Calculated properties

crystal & symmetry & system & theory & remark & result \\
\hline
F on O's site in amorphous In-Zn oxide (In:Zn = 5:1) & - & - & r²SCAN & a learned potential made the glass; not checked against measurements; the sites that gave a value needn't be typical; some of the neutral vacancies are shallow in r2SCAN, and may ionise in a larger cell & standard deviation over sites of the Fermi level, counted upwards from the conduction band minimum, at which the ion takes two electrons and parts into a neutral O vacancy and a distant ion (charge +1) 0.41 eV \\
ordered Hf0.5Zr0.5O2 & Pc, monoclinic & Ta_Hf–Vac_O center, polar orthorhombic phase, Hf and Zr in alternate (001) planes, charge 0, spin 1/2, on the O site with 2 Hf and 2 Zr at a mean 2.19 Å, about C1 symmetry, nucleus: Ta with 6 O at 2.03 to 2.18 Å, part of the defect and with the most spin & DD-PBE0 on HSE06 geometries & transition-metal guests' couplings missed their lab check; the orbital term is left out, and may be large; the isotropic part lacks core polarization & dipolar hyperfine coupling constant of ¹⁸¹Ta (T in A∥ = a_iso + 2T) -58.2 MHz \\
amorphous Ga-Zn oxide (Ga:Zn = 1:2) & - & O atom (bonded to 1 Ga and 3 Zn at 1.83 to 2.11 Å), defect-free, quenched sample 3 & r2SCAN with semicore states & such values missed their lab check; a learned potential made the glass & C_Q (e²qQ/h) of ¹⁷O -2.69 MHz \\
gaseous Mn(CF3)(CO)5 & - & name: pentacarbonyl(trifluoromethyl)manganese & ωB97X-D3(BJ) & - & Hirshfeld atomic charge of Mn -0.06 e; Hirshfeld charge on the CF₃ group -0.26 e; minimum Hirshfeld fragment charge of one carbonyl ligand 0.02 e; most positive carbonyl ligand charge (Hirshfeld) 0.07 e \\
Ir(111) + 1/4 ML O (fcc hollows, 2×2) & - & band of the bend of CH bonded to two C and Pt (mixed with the C-C stretch of CH bonded to two C and Pt; the highest in wavenumber of 6 such; one mode per cell) at the reacting site after the step Pt(MeCp)Me3 → C9H15Pt* + H* (Pt(MeCp)Me3 dissociates at a C-H bond of the ring's methyl), 1.0 nm² cell & r2SCAN+rVV10 & the product may have lower forms & contribution of the assigned motion to the band 59 % \\
TiC & Fm-3m, cubic & Ga_C center & PBEsol on r2SCAN geometries & not checked against measurements & dissolution energy of Ga with bulk Ga and diamond as reference states 3.47 eV \\
cubic AlSb & - & Fe_i center, charge +1, 3 unpaired electrons & GGA-PBEsol & sensitive to a small gap between the defect's levels & Fe self-force constant along the softest principal axis 1.5 eV/Å²; on-site force constant of Fe along the intermediate principal axis 1.5 eV/Å²; largest eigenvalue of the on-site force-constant matrix of Fe 2.3 eV/Å² \\
Ta4N5 & I4/m, tetragonal & migration of the tin interstitial & PBEsol on r2SCAN geometries & not checked against measurements & energy barrier for migration parallel to [001] 4.79 eV; upper bound on the migration barrier for three-dimensional diffusion 5.41 eV; highest saddle-point energy along the Sn diffusion path relative to bulk Sn 10.19 eV \\